Crystal, Symmetry, Case, Method, Remark, Result
Sc4IrCo, P4/mmm, -, BLYP, doubtful, density of states N(E) averaged over approximately E_F ± 0.2 eV 0.905 states/eV per atom
BaSr2Ca3, P4/mmm, -, r²SCAN+D3(BJ), -, density of states N(E) averaged over approximately E_F ± 0.2 eV 1.400 states/eV per atom
YHf2Al4, I4/mmm, +0.8% isotropic strain within the (001) plane, LDA, -, density of states N(E) averaged over approximately E_F ± 0.2 eV 0.845 states/eV per atom
Sc4S3, Cmmm, applied [010]–[100] shear of +3.38%, GGA-PBEsol, -, density of states N(E) averaged over approximately E_F ± 0.2 eV 0.466 states/eV per atom; ΔE vs. the undeformed cell 2.562 meV/atom; τ 1.316 GPa
B2 TiRu, Pm-3m, -, r²SCAN, -, density of states N(E) averaged over approximately E_F ± 0.2 eV 0.222 states/eV per atom; ⟨v_F⟩ 7.456 10⁵ m/s; modulus of rigidity (Hill average) 118.6 GPa; Young's modulus E in the Hill approximation 303.8 GPa; second-order elastic constant C11 456.0 GPa; second-order elastic constant C12 117.5 GPa
Sc3CAs, Cmcm, -, GGA-PBEsol, -, density of states N(E) averaged over approximately E_F ± 0.2 eV 0.848 states/eV per atom
B2 LuZn, Pm-3m, "(001) plane strained biaxially by -2.4%, remaining dimensions unchanged", r²SCAN, -, density of states N(E) averaged over approximately E_F ± 0.2 eV 0.657 states/eV per atom; ⟨v_F⟩ 4.922 10⁵ m/s; ΔE vs. the undeformed cell 13.04 meV/atom; mean in-plane normal stress in the tension-positive convention -4.309 GPa
BaCo2Si, P63/mmc, -, optB86b-vdW+SOC, -, density of states N(E) averaged over approximately E_F ± 0.2 eV 1.283 states/eV per atom; largest on-site spin moment 0.775 μB; magnitude of the largest atomic orbital magnetic moment 0.031 μB
Hf2TaS2Se4, P3m1, -, LAK, -, density of states N(E) averaged over approximately E_F ± 0.2 eV 0.293 states/eV per atom
FeRh3, P63/mmc, -, PBEsol+SOC, not the ground state, density of states N(E) averaged over approximately E_F ± 0.2 eV 1.337 states/eV per atom; largest on-site spin moment 2.861 μB; magnitude of the largest atomic orbital magnetic moment 0.068 μB
Sc2InS, R-3m, -1.5% strain applied along the [1-100] axis, WC, -, density of states N(E) averaged over approximately E_F ± 0.2 eV 0.520 states/eV per atom; ⟨v_F⟩ 3.882 10⁵ m/s
VNi6Si, P4/mmm, -, MS0, -, density of states N(E) averaged over approximately E_F ± 0.2 eV 0.692 states/eV per atom
CrRu2, C2/m, -, BLYP, -, density of states N(E) averaged over approximately E_F ± 0.2 eV 1.048 states/eV per atom
Hf2CoCu3Al2, P3m1, "under uniaxial strain of +1.6% in the [11-20] direction, other dimensions fixed", GAM, -, density of states N(E) averaged over approximately E_F ± 0.2 eV 0.589 states/eV per atom; ΔE vs. the undeformed cell 2.596 meV/atom; σ_uniaxial (tensile > 0) 3.696 GPa
Pt4GeTe5, R-3m, "(11-20) plane strained biaxially by +2.4%, remaining dimensions unchanged", GGA-PBEsol, -, density of states N(E) averaged over approximately E_F ± 0.2 eV 0.499 states/eV per atom; ΔE vs. the undeformed cell 17.76 meV/atom; mean in-plane normal stress in the tension-positive convention 5.105 GPa
PtAuPb2, P-3m1, -, LDA, -, density of states N(E) averaged over approximately E_F ± 0.2 eV 0.431 states/eV per atom; ⟨v_F⟩ 8.772 10⁵ m/s; modulus of rigidity (Hill average) 24.09 GPa; Young's modulus E in the Hill approximation 66.73 GPa; second-order elastic constant C11 112.3 GPa; second-order elastic constant C12 82.34 GPa
TaSi4C5, P3m1, -, HLE17, -, density of states N(E) averaged over approximately E_F ± 0.2 eV 0.280 states/eV per atom
TiReSe4, P2/m, -, rev-vdW-DF2, -, density of states N(E) averaged over approximately E_F ± 0.2 eV 0.539 states/eV per atom
Ca2Rh3Pt, R-3m, at 7.5 gigapascals, MS2, -, density of states N(E) averaged over approximately E_F ± 0.2 eV 0.676 states/eV per atom
InGa3N3Sb, Cm, with the lattice vectors of InAl3N3Sb, r²SCAN, -, density of states N(E) averaged over approximately E_F ± 0.2 eV 0.353 states/eV per atom
V2MoGe2, P4/mbm, +1% isotropic strain within the (110) plane, r²SCAN+SOC, -, density of states N(E) averaged over approximately E_F ± 0.2 eV 0.809 states/eV per atom
TaPd, P4/nmm, -, HSE, -, density of states N(E) averaged over approximately E_F ± 0.2 eV 0.359 states/eV per atom; ⟨v_F⟩ 6.082 10⁵ m/s; modulus of rigidity (Hill average) 90.05 GPa; Young's modulus E in the Hill approximation 238.1 GPa; second-order elastic constant C11 297.9 GPa; second-order elastic constant C12 213.3 GPa
Au6BBi2, Fm-3m, with the lattice vectors of Pd6BBi2, r²SCAN, -, density of states N(E) averaged over approximately E_F ± 0.2 eV 0.329 states/eV per atom
hexagonal Ta2N, P-31m, "under uniaxial strain of +2.4% in the [1-100] direction, other dimensions fixed", HSE12, -, density of states N(E) averaged over approximately E_F ± 0.2 eV 0.246 states/eV per atom; ΔE vs. the undeformed cell 11.88 meV/atom; σ_uniaxial (tensile > 0) 11.95 GPa